First-principles data

Task: estimate the DFT-r2SCAN result for an interstitial N atom paired with a Ti atom occupying a Hf lattice site in monoclinic hafnium oxide [P21/c] (total magnetic moment 0 μB for q = -1 and 1 μB for q = -2, metastable configuration at q = -1) (remark: one charge is never the lowest (negative U); the host also self-traps holes; such barriers missed their lab check, and real ones can be far lower).
Answer: Marcus capture barrier (hole capture at charge -2) 2.20 eV

Task: estimate the DFT-r2SCAN result for Se on O's site in beta-Ga2O3 [C2/m] (on the O site with 4 Ga neighbours at a mean 2.01 Å, net spin 0 μB at charge +4 and 1 μB at charge +3, in a metastable form at charge +3) (remark: it has rearranged away from the named sites; one charge is never the lowest (negative U); an unsure charge correction; the host also self-traps holes; from an extrapolated curve; such barriers missed their lab check, and real ones can be far lower).
Answer: Marcus capture barrier (hole capture at charge +3) 0.04 eV